PBEsol on r2SCAN geometries predicts that Al_i in tantalum nitride (space group P-62m) (remark: not checked against measurements; may not be converged with the cell's size) has an Al defect formation energy (reference: elemental bulk Al) of 7.97 eV.

PBEsol gives the band of the C-C stretch of CH3 bonded to C (mixed with the rock of CH3 bonded to C; the highest in wavenumber of 3 such; one mode per cell) at the reacting site after the step Si-H* + Hf(NEtMe)4 → Si-Hf(NEtMe)3* + HNEtMe on Si(100)-(2×1):H with one H bonded to each Si of every dimer (1.2 nm² cell) (remark: the product may have lower forms) an average bond length for the stretching mode of 1.524 Å.

r2SCAN with a full core hole predicts that an O atom (neighbours Zn at 1.96 Å (which has 4 O), Zn at 2.03 Å (4 O), Zn at 2.05 Å (4 O), Zn at 2.10 Å (4 O)) in amorphous GaZnO_x (Ga/Zn = 1/5) (defect-free, quenched sample 2, 1 eV broadening, energy scale calibrated to ZnO's measured peak) (remark: not checked against measurements; a learned potential made the glass) has an O K-edge absorption cross section at the 1st of 2 peaks of 1.12 Mb and an O K-edge absorption cross section at the 2nd of 2 peaks of 0.78 Mb.

r²SCAN gives diffusion of W in bulk bcc Mo (remark: this method missed its lab check) a W–V pair migration energy (Mo sites) of 1.65 eV.

RPBE predicts that Hf at the Σ3 (112)[1-10] symmetric tilt grain boundary in fcc Rh (one solute atom per 0.71 nm²) (remark: the same calculation in r2SCAN missed its lab check) has a min E_seg vs. substitutional solute in bulk Rh (E_seg < 0: segregation favored) of -0.23 eV.

ωB97M-V//r2SCAN+rVV10 gives HNMe2 adsorbed on bare Ge(111), with adatoms and rest atoms (2×2) (coverage 0.60 per nm², intact) (remark: the same calculation in r2SCAN+rVV10 missed its lab check) an adsorption energy, defined as E(adsorbate/surface) − E(surface) − E(free adsorbate) of -0.89 eV.

r2SCAN+rVV10 predicts that an N atom (in H6NSi3; bonded to 3 Si) of reacted trisilylamine (split into H6NSi3 (on N and Si) and 3 × H (on Si)) on bare β-Si3N4(0001) (coverage 0.67 per nm²) (remark: the surface is metastable, as it has a lower form; other products may be lower) has a shortest N–Si bond of 1.72 Å, a max. N-Si bond distance of 1.76 Å and a height z (z = 0 at the top heavy atom of the adsorbate-free surface) of 1.4 Å.

HSE06 ΔSCF on r2SCAN+rVV10 geometries gives a C atom (in a molecule with no bond to the surface; bonded to O and Mo; one of 6 alike) of intact adsorbed Mo(CO)6 on amorphous InGaZnO4 bearing 6.9 OH groups per square nanometer (coverage 0.86 per nm²) (remark: not checked against measurements; one small patch, and a learned potential made the glass; the surface is metastable, as it has a lower form) a C 1s binding energy shift referenced to the C bonded to O and Mo in gas-phase hexacarbonylmolybdenum of -1.14 eV.

RPBE predicts that tantalum trialuminide (space group I4/mmm) (D022 structure, in compression along [001], other stresses relaxed) (remark: not checked against measurements) has a theoretical compressive strength at the first true-stress peak of 31.6 GPa and a compressive engineering strain at peak stress of 14 %.

HSE06 on r2SCAN geometries predicts that an O atom (bonded to 4 Zn; 3.05 Å from the defect) at interstitial H (charge -1; as a hydroxyl; nearest metals Ga at 2.3 Å, Zn at 2.3 Å, Zn at 2.6 Å, Zn at 2.7 Å and Zn at 2.8 Å) in amorphous InGaZnO_x (In/Ga/Zn molar ratio 1/3/6) (remark: such values missed their lab check; a learned potential made the glass; metals trap two of the electrons, and in HSE06 such forms are almost never as stable as charge +1) has a ¹⁷O quadrupolar coupling constant C_Q of -2.16 MHz.

r²SCAN predicts that Co on Al's site in wurtzite AlN (space group P63mc) (net spin 3 μB at charge -1 and 2 μB at charge -2) (remark: such values missed their lab check) has a ΔE_rel at q = -1, initial geometry q = -2 of 0.69 eV, a Huang–Rhys factor on the q = -1 potential energy surface, starting from the q = -2 structure of 11, a ħω_eff, charge state q = -1, along the -1/-2 configuration coordinate of 50 meV, a ΔE_rel at q = -2, initial geometry q = -1 of 0.58 eV, a Huang–Rhys factor on the q = -2 potential energy surface, starting from the q = -1 structure of 11 and a ħω_eff, charge state q = -2, along the -1/-2 configuration coordinate of 43 meV.

PBEsol with a finer k-mesh on r2SCAN+rVV10 geometries predicts that a zero-bias MIM junction of FE HfO2(111) (Pca2_1) with Re(0001) on both sides (6 cation planes thick, hcp Re strained to fit the film, abrupt single-domain model, polarization counted from cubic fluorite) (remark: the same calculation in HSE06 missed its lab check) has an n-type Schottky barrier with polarisation pointing away from the interface of 1.66 eV, an n-type SBH (polarization into the interface) of 1.83 eV, a hole barrier height for polarization directed away from the interface of 2.70 eV and a hole barrier height for polarization directed toward the interface of 2.53 eV.

CCSD(T)//ωB97X-D3(BJ) gives the silyl-transfer reaction WOCl4 + Si2Cl6 → WO(SiCl3)Cl3 + SiCl4 in the gas phase (remark: not checked against measurements) an enthalpy of reaction at 298 K of -21.7 kJ/mol.

PBEsol ΔSCF on r2SCAN+rVV10 geometries gives a Cl atom (bonded to Hf, and to Ti of the surface; one of 2 alike) of intact adsorbed HfCp2Cl2 on clean TiN(100) (coverage 0.86 per nm²) (remark: not checked against measurements) a core-level Cl 2p3/2 binding-energy shift (relative to Cl bonded to Hf in gaseous HfCp2Cl2, after adding the adsorbate-free surface's work function) of -1.90 eV.

RPBE on rescaled r2SCAN geometries gives a free-standing 3.02 nm thick (0001) film of molybdenum phosphide (space group P-6m2) (19 atomic layers, both faces Mo-terminated, with 5.5 F atoms/nm² adsorbed in an ordered layer on the top face, 300 K, current along [1-100]) (remark: not checked against measurements) a ballistic conductance per unit width at E − EF = -0.2 eV of 22.7 G₀/nm, a ballistic conductance per unit width at E − EF = -0.1 eV of 22.7 G₀/nm, a ballistic conductance per unit width at E − EF = +0.1 eV of 21.4 G₀/nm and a ballistic conductance per unit width at E − EF = +0.2 eV of 20.8 G₀/nm.

LAK on r2SCAN geometries predicts that an In atom (bonded to 5 O; to 6 O without the defect; 2.14 Å from the defect) at an O vacancy (charge 0; the missing O was bonded to 4 In; nearest metals In at 1.7 Å, In at 2.1 Å, In at 2.1 Å, In at 2.3 Å and Ga at 3.3 Å) in amorphous In-Ga-Zn oxide (In:Ga:Zn = 3:2:1) (remark: such values missed their lab check, which had only other elements; a learned potential made the glass) has a ¹¹⁵In C_Q of 223 MHz.